r2SCAN+rVV10 gives a 3-atom Sb cluster on a free monolayer of MoS2, with one top S in 16 missing (lowest flat-lying form) (remark: the flat form isn't level) a shortest Sb-Sb bond length in the cluster of 2.72 Å, a d_min(S_surf) of 2.96 Å, a Bader charge transfer from the cluster to the support (positive when the cluster loses electrons) of 0.43 e, a m_s of the cluster (Hirshfeld, net) of 0.0 μ_B and a cluster–support adhesion energy, E_adh (gas-phase cluster fixed in the adsorbed geometry as reference, positive for binding) of 1.32 eV.
r2SCAN+rVV10 predicts that a 3-atom Sb cluster on TiN(111) terminated by a complete NH layer at the positions of the next N layer (most stable flat-lying geometry) (remark: an idealized termination) has a shortest Sb-Sb bond length in the cluster of 2.77 Å, a d_min(H_surf) of 2.98 Å, a Bader charge transfer from the cluster to the support (positive when the cluster loses electrons) of -0.39 e, a m_s of the cluster (Hirshfeld, net) of 1.5 μ_B and a cluster–support adhesion energy, E_adh (gas-phase cluster fixed in the adsorbed geometry as reference, positive for binding) of 1.16 eV.
r2SCAN+rVV10 predicts that Sb_2 cluster on α-cristobalite SiO₂(101) functionalized with F at 4.9 per nm² (most stable 3D or vertical isomer) has a shortest Sb-Sb bond length in the cluster of 2.47 Å, a d_min(F_surf) of 3.63 Å, a Bader charge transfer from the cluster to the support (positive when the cluster loses electrons) of 0.05 e, a m_s of the cluster (Hirshfeld, net) of 0.0 μ_B and a cluster–support adhesion energy, E_adh (gas-phase cluster fixed in the adsorbed geometry as reference, positive for binding) of 0.21 eV.